crystal, symmetry, case, theory, remark, result
Sc2InN3, P-3m1, "neutral In vacancy, 48-atom cell", DFT (PBEsol), doubtful, M_tot per cell 1.083 μ_B
Zr3Te2S (10-10) surface, "R32, no. 155", 7.4-Å-thick slab, HSE03, "doubtful: the step to a band edge, which was taken from another method's bands, may not hold here", calculated electronic band gap 0.24 eV